DFT results

crystal; case; functional; remark; change in the ferromagnetic slab's spin moment on coating [μB per molecule]
clean Co(0001); ordered monolayer of the alcohol C8H18O (R-OH → RO* + ½ H2, R = octyl), 4.76 × 10¹⁴ molecules/cm², 1 per cell; BEEF-vdW on rev-vdW-DF2 geometries; "not checked against measurements; uncertain by about 0.2 μB"; 0.0